DFT results

With rev-vdW-DF2, we obtain for the (001) face of CrZrB (space group P4/nmm, No. 129) (13.4 Å thick layer) a workfunction of 3.84 eV. Calculations on the (100) face of GaZnCuIr (space group I-4m2, No. 119) (5.7 Å thick layer) with r2SCAN+SOC yield a workfunction of 4.63 eV. Calculations on the (010) face of Mo3Ti4 (space group Cm, No. 8) (7.9 Å thick layer) with r2SCAN+SOC yield a workfunction of 3.49 eV. Calculations on the (110) face of Cu5Ta (space group P4/mmm, No. 123) (5.7 Å thick layer) with r2SCAN+D3(BJ)-ATM+SOC yield a workfunction of 4.45 eV.